DFT results

Q: What does r²SCAN+D3(BJ) give for orthorhombic CdSSe4 [Pmn21, #31] (+0.8% [100] uniaxial strain)?
A: The first-shell Se bond distance (max.) is 2.921 Å and the strain averaged over the two transverse directions is -0.229 %.

Task: estimate the PBE+D3(BJ) result for In3GaSe4 [Cm] (+1.2% uniaxial strain along [010]).
Answer: first-shell Se bond distance (max.) 2.681 Å and strain averaged over the two transverse directions -0.329 %

Task: estimate the rev-vdW-DF2 result for orthorhombic ordered Sn0.5Ge0.5Se [Pmn21, #31] ((010) biaxial strain, ε = +3.6%).
Answer: first-shell Se bond distance (max.) 2.822 Å and perpendicular strain ε⊥ along the (010) normal -1.928 %

Task: estimate the rev-vdW-DF2 result for Ge8SSe7 [Pm] (+1.2% uniaxial strain along [010]).
Answer: first-shell Se bond distance (max.) 2.621 Å and strain averaged over the two transverse directions -0.521 %

Task: estimate the r²SCAN+D3(BJ) result for CuSe2O5 [C2/c] (+1.5% biaxial strain in the (010) plane) (remark: not the ground state).
Answer: first-shell Se bond distance (max.) 1.841 Å and perpendicular strain ε⊥ along the (010) normal -1.220 %

Task: estimate the rev-vdW-DF2 result for monoclinic PdPtSe4 [P21/c, #14] (at 1 GPa).
Answer: first-shell Se bond distance (max.) 2.502 Å and change in cell volume -6.214 %

Q: What does DFT-r2SCAN give for monoclinic Cd3SSe2 [Cm, #8] (-1% [001] uniaxial strain)?
A: The first-shell Se bond distance (max.) is 2.671 Å and the strain averaged over the two transverse directions is 0.322 %.

Q: What does DFT-r2SCAN give for In6Se7 [P21/m] (-0.8% uniaxial strain along [010])?
A: The first-shell Se bond distance (max.) is 3.158 Å and the strain averaged over the two transverse directions is 0.258 %.

Task: estimate the DFT-PBEsol result for orthorhombic ordered Mg0.25Cd0.75S0.5Se0.5 [Amm2, #38] ((010) biaxial strain, ε = +2.4%).
Answer: first-shell Se bond distance (max.) 2.635 Å and perpendicular strain ε⊥ along the (010) normal -2.285 %

Q: What does DFT-PBE give for Cd3ZnTe2Se2 [Cmm2] (+1% biaxial strain in the (010) plane)?
A: The first-shell Se bond distance (max.) is 2.742 Å and the perpendicular strain ε⊥ along the (010) normal is -0.812 %.

Q: What does DFT-PBEsol give for monoclinic MoSe8V3 [C2/m, #12] ((001) biaxial strain, ε = -0.8%)?
A: The first-shell Se bond distance (max.) is 2.490 Å and the perpendicular strain ε⊥ along the (001) normal is 0.324 %.

Q: What does PBE+D3(BJ) give for monoclinic ordered SnS1.5Se0.5 [Cm, #8] ((100) biaxial strain, ε = -0.75%)?
A: The first-shell Se bond distance (max.) is 2.689 Å and the perpendicular strain ε⊥ along the (100) normal is 0.703 %.